Computed values

Q: What does PBEsol give for TaCu2Co3Al3 (space group Amm2) (remark: doubtful: the cell and its end members may not have kept one structure)?
A: The energy of mixing ΔE_mix (reference states: CuCoAl and TaCoAl, both in space group P-62m) is 13.10 meV per atom.

Q: What does mBEEF give for Ta2CuCo3Al3 (space group Amm2) (remark: doubtful: it includes the strain energy of another functional's geometry)?
A: The energy of mixing ΔE_mix (reference states: CuCoAl and TaCoAl, both in space group P-62m) is -9.349 meV per atom.